Computed values

| Formula | Space group | Functional | Remark | Formation energy [eV/atom] |
|---|---|---|---|---|
| Ca2Ni3As | R-3m | SevenNet-l3i5 (machine-learned potential) | - | -0.45 |
| LaAgSi | I-4m2, #119 | r2SCAN+D4 | doubtful: it includes the strain energy of another functional's geometry | -0.56 |
| SiGe2 | Imm2, #44 | DFT (r2SCAN) | - | 0.01 |
| HgZn4Se3Te2 | R3m | r2SCAN+rVV10 | - | -0.57 |